{"formula": "C13H12Cl2N2OZn", "sg": "P-1, triclinic", "xc": "r²SCAN+rVV10", "distance to the next valence band [eV]": 0.20}
{"formula": "CsRb2K2ReO6", "sg": "C2/m", "xc": "r²SCAN", "distance to the next valence band [eV]": 0.00}
{"formula": "Tl3OI", "sg": "P63/mmc, hexagonal", "xc": "r²SCAN+rVV10", "distance to the next valence band [eV]": 0.55}
{"formula": "LuSF", "sg": "R-3m, rhombohedral", "xc": "r²SCAN", "distance to the next valence band [eV]": 0.00}
{"formula": "Li2AgRhCl6", "sg": "R3", "xc": "r²SCAN", "distance to the next valence band [eV]": 0.00}
{"formula": "C6H3OP", "sg": "Pnma", "xc": "r²SCAN+rVV10", "distance to the next valence band [eV]": 0.00}
{"formula": "CsAuO2", "sg": "Cmcm", "xc": "r²SCAN", "distance to the next valence band [eV]": 0.00}
{"formula": "RbK3(TeO3)2", "sg": "P-3, trigonal", "xc": "r²SCAN", "distance to the next valence band [eV]": 0.21}
{"formula": "C16H12FIO2S", "sg": "P-1, triclinic", "xc": "r²SCAN+rVV10", "distance to the next valence band [eV]": 0.08}
{"formula": "Be2Ge2As3P", "sg": "C2, monoclinic", "xc": "r²SCAN", "distance to the next valence band [eV]": 0.00}
{"formula": "K3NaTe4", "sg": "Immm", "xc": "r²SCAN+rVV10", "distance to the next valence band [eV]": 0.05}
{"formula": "Tl2SnTeO6", "sg": "P-31c, trigonal", "xc": "r²SCAN+rVV10", "distance to the next valence band [eV]": 0.61}